{"formula": "tetragonal CdHg4S4Te", "sg": "I-4m2", "case": "face: (1 1 10)", "xc": "r2SCAN+rVV10", "{1 1 10} Wulff area fraction [%]": 25}